| Formula | System | Theory | Remark | Result |
|---|---|---|---|---|
| reaction Ir(acac)* → Ir* + acac* on Ir(100) | acac: acetylacetonate | rev-vdW-DF2 | this method missed its lab check; no saddle was found on the path | maximum energy along the proposed reaction path, relative to the adsorbed reactant 0.81 eV |
| decomposition of SiH₄* to SiH₃* + H* over silicon-terminated CoSi₂(111) with preadsorbed cobalt (5.4 atoms/nm²) | slab cell with a surface area of 1.12 nm² | optB88-vdW//rev-vdW-DF2 | the same calculation in rev-vdW-DF2 missed its lab check on clean surfaces' barriers; an adsorbed state may be short-lived; it may split as it lands; no saddle was found on the path | maximum energy along the proposed reaction path, relative to the adsorbed reactant 0.13 eV |
| Cl loss from adsorbed AlCl₃ to give AlCl₂* and Cl* on the Al/Rh termination of RhAl(110) after preadsorption of 3.0 PF₃/nm² | slab cell with a surface area of 1.01 nm² | RPBE//rev-vdW-DF2 | the layer rearranges into a higher form than its reference, and a lower one may exist; no saddle was found on the path | maximum energy along the proposed reaction path, relative to the adsorbed reactant 0.42 eV; barrier along the proposed path, relative to the gas-phase reactant -0.03 eV; adsorbate-induced change in the proposed pathway's maximum energy with respect to the clean surface (gas reference) 0.86 eV |
| SiH₃CH₃(ads) → SiH₂CH₃(ads) + H(ads) on Si-terminated PtSi(011), axes b < a < c, at an Pt precoverage of 17.7 nm⁻² | slab cell with a surface area of 1.58 nm² | rev-vdW-DF2 | this method missed its lab check on clean surfaces' barriers; an adsorbed state may be short-lived; it may split as it lands; no saddle was found on the path | maximum energy along the proposed reaction path, relative to the adsorbed reactant 0.00 eV |
| release of adsorbed cyclopentadienyl and SiI₂ from cyclo[CH(SiI₂)CHCHCHCH]* on Si-terminated ZrSi₂(021) (axis setting c < a < b) | - | RPBE//rev-vdW-DF2 | the barrier may be far too high, as the top wasn't joined to the reactant; no saddle, as the path falls straight to the products | maximum energy along the proposed reaction path, relative to the adsorbed reactant 0.13 eV |
| elementary step Mo(NH₂)I₄* → Mo(NH₂)I₃* + I* on β-Mo₂N(001) (Mo/N termination) | - | rev-vdW-DF2 | this method missed its lab check; close to its periodic image, so may depend on the cell's size; no saddle, as the path falls straight to the products | maximum energy along the proposed reaction path, relative to the adsorbed reactant 0.11 eV |
| SiHBr(ads) → SiH(ads) + Br(ads) on the Mo(321) surface | - | r2SCAN+rVV10//rev-vdW-DF2 | the same calculation in rev-vdW-DF2 missed its lab check; no saddle, as the path falls straight to the products | maximum energy along the proposed reaction path, relative to the adsorbed reactant 0.14 eV |
| reaction AlH2(Cp)* → AlH(Cp)* + H* on Al/Cu-terminated η2-CuAl(001) (axes b < c < a) | - | rev-vdW-DF2 | this method missed its lab check; no saddle was found on the path | maximum energy along the proposed reaction path, relative to the adsorbed reactant 0.36 eV; barrier along the proposed path, relative to the gas-phase reactant -1.79 eV |
| the reaction Al(C2H5)3* → Al(C2H5)2* + C2H5* on Al-terminated Al3Ta(110) precovered with 5.0 C2H5 per nm² | 1.4 nm² cell | RPBE//rev-vdW-DF2 | it may split as it lands; the layer rearranges into a higher form than its reference, and a lower one may exist; no saddle, and the path may rise further; the reactant is unbound in this method, so this means little | maximum energy along the proposed reaction path, relative to the adsorbed reactant 4.06 eV |
| reaction AlH2(Me-amd)* → AlH2* + Me-amd* on Al-terminated Ni2Al3(10-11) | Me-amd: N,N'-dimethylacetamidinate | rev-vdW-DF2 | this method missed its lab check; the barrier may be far too high, as the path may not begin at the reactant's lowest pose; no saddle, as the path falls straight to the products | maximum energy along the proposed reaction path, relative to the adsorbed reactant 0.57 eV; barrier along the proposed path, relative to the gas-phase reactant -2.34 eV |
| reaction Al(C2H5)2(dmap)* → Al(C2H5)(dmap)* + C2H5* on Al-terminated NiAl(100) | dmap: 1-dimethylamino-2-propoxide | rev-vdW-DF2 | this method missed its lab check; no saddle was found on the path | maximum energy along the proposed reaction path, relative to the adsorbed reactant 0.00 eV; barrier along the proposed path, relative to the gas-phase reactant -2.31 eV |
| OOH(ads) → OH(ads) + O(ads) on the Pt(111) surface | - | rev-vdW-DF2 | this method missed its lab check; no saddle was found on the path | maximum energy along the proposed reaction path, relative to the adsorbed reactant 0.00 eV |